- Ni substituting for Si at the Σ5 (310)[001] symmetric tilt grain boundary in fluorite CoSi2, 1.12 solute atoms per nm²: DFT-PBEsol (remark: not checked against measurements; a lower structure may exist) segregation energy at the most favorable site relative to the corresponding bulk CoSi2 site, negative if segregating -1.44 eV